Calculated properties

With SevenNet-l3i5 (machine-learned potential), we obtain for AcCsSe2 (space group P6_3/mmc, No. 194) a shear modulus (VRH average) of 11.33 GPa, an E_Hill of 29.46 GPa, a stiffness matrix element C11 of 46.50 GPa, a stiffness matrix element C12 of 21.42 GPa, a stiffness matrix element C13 of 14.57 GPa and a stiffness matrix element C33 of 32.43 GPa.

Calculations on Co7W (space group Fm-3m, No. 225) with r2SCAN yield an electronic DOS in a window of about ±0.2 eV centered on the Fermi energy of 0.901 states/eV per atom, a spin polarization ratio near the Fermi energy of -52.93 %, a shear modulus (VRH average) of 90.82 GPa, an E_Hill of 241.7 GPa, a stiffness matrix element C11 of 290.6 GPa and a stiffness matrix element C12 of 211.8 GPa.

With r2SCAN+D3(BJ), we obtain for Ga3SbSe6 (space group P2_1/m, No. 11) (on the lattice of SbAs3Se6) a me* of 0.30 m0.

Calculations on CoRh (space group P4/nmm, No. 129) with PBEsol yield a stiffness matrix element C13 of 187.9 GPa, a stiffness matrix element C33 of 343.6 GPa, a stiffness matrix element C44 of 180.2 GPa, a largest local spin magnetic moment μ_spin of 1.585 μ_B, a magnetocrystalline anisotropy per atom (positive favours an easy axis over an easy plane) of -0.054 meV/atom and a magneto-crystalline anisotropy energy (MAE) per volume (positive values favour an easy axis) of -0.721 MJ/m³.

With LDA, we obtain for lutetium scandate (LuScO3) (space group R3m, No. 160) (on the lattice of GaScO3) a calculated Eg (direct) of 3.271 eV.

With PET-OMat-S (machine-learned potential), we obtain for GePd2SiTa2 (space group Pmc2_1, No. 26) a V/N of 15.6 A^3/atom.

With PBEsol, we obtain for Sc2BiSb (space group P3m1) (P3m1 order with 12% unlike pairs) an electronic DOS in a window of about ±0.4 eV centered on the Fermi energy of 0.286 states/eV per atom and a configurational energy relative to the ordered P3m1 structure containing 25% unlike pairs of 0.866 meV/atom.

With BLYP, we obtain for ordered Zr0.5Ti0.5N (space group C2, No. 5) (remark: doubtful: it includes the strain energy of another functional's geometry) an E_f of -1.62 eV/atom.